Computed values

W$_{2}$MoS$_{5}$Se (space group Cm) by PET-OMat-S+D3(BJ) (machine-learned potential) -> Voigt–Reuss–Hill shear modulus 36.99 GPa, Hill-averaged Young's modulus 90.94 GPa, Hill-averaged Poisson ratio 0.229
Cs$_{4}$Tl$_{3}$InI$_{8}$ (space group P$\bar{3}$m1) by PET-OMAD-S (machine-learned potential) -> bulk modulus K 12 GPa
MgZnO2 (space group P3m1), (11-20) surface, 4.9 Å film by DFT (PBEsol) -> conduction band minimum below the vacuum level 3.50 eV
Al$_{4}$PAs$_{2}$Sb (space group P$\bar{4}$2m), Se$_\text{P}$, 1 of 4 replaced by DFT (r2SCAN) -> lattice parameter a 5.757 Å, unit-cell parameter c 5.782 Å, mean dopant-site bond length (CN = 4) 2.575 Å, lattice volume change on a per-atom basis 0.682 %